DFT (r2SCAN) gives a (100) slab of Ir₃Y [C2/m] (4.3 Å film) a near-Fermi-level density of states (DOS, window half-width ≈ 0.2 eV) of 1.045 states/eV per atom.
DFT-PBEsol gives a (110) slab of La₂NiSn₄ [Amm2] (4.8 Å film) a near-Fermi-level density of states (DOS, window half-width ≈ 0.2 eV) of 0.652 states/eV per atom.